Simulation summary

| Formula | Space group | Method | Calculated electronic band gap [eV] | experiment |
|---|---|---|---|---|
| rhombohedral tribarium dinitride (Ba3N2) | R-3m, no. 166 | rev-vdW-DF2 | 0.0 | - |
| β-ytterbium orthoborate | - | r2SCAN | 0.7 | - |
| cubic lutetium hydride oxide (LuHO) | F-43m, no. 216 | r2SCAN | 4.1 | - |
| Pb2PdBr6 | P21/c | HSE06 | 2.1 | - |
| orthorhombic Ba4Lu2Ti2O11 | Fmm2, no. 42 | HSE06 | 4.4 | - |
| rhombohedral CuBO2 | R-3m, no. 166 | HSE06 | 3.0 | - |
| Be11SiB2C4 | P3m1 | HSE06 | 0.1 | - |
| triclinic BeHBO3 | P1, no. 1 | r²SCAN0 | 10.1 | - |
| rhombohedral ordered SrSe0.5S0.5 | R-3m, no. 166 | HSE06 | 3.2 | - |
| Pb7Th3Si6O25 | P3 | HSE06 | 3.9 | - |
| tetragonal KFePdF6 | P4mm, no. 99 | HSE06 | 1.7 | - |
| B2 TiRh | Pm-3m | PBE | 0.0 | TiRh (phase not stated): band gap = 0 eV (a metal, no gap) |
| orthorhombic MgSnP2 | Pna2_1, no. 33 | an optimally tuned hybrid with spin-orbit coupling | 2.3 | - |
| WCl6 | Cm | HSE06 | 2.1 | - |
| rhombohedral Lu2C | R-3m, no. 166 | r2SCAN | 0.0 | - |
| orthorhombic BaSn2IF5 | Pmma, no. 51 | HSE06 | 3.3 | - |
| NiTa2Se2S3 | C2/m | HSE06 | 0.0 | - |
| hexagonal Hf4S | P6_3/mmc, no. 194 | r²SCAN+rVV10 | 0.0 | - |
| BiP6F3 | P-1 | r²SCAN+rVV10 | 0.2 | - |
| cubic RbFeN2 | Fd-3m, no. 227 | r2SCAN | 0.0 | - |
| hexagonal lead bromide chloride (PbBrCl) | P-62m, no. 189 | HSE06 | 3.6 | - |
| monoclinic KMn3O6 | P2_1/c, no. 14 | r²SCAN+U | 1.2 | - |
| Li2ScTa2N5 | C2/m | TASK | 1.0 | - |
| Cu4NiO5 | C2/m | r2SCAN | 0.3 | - |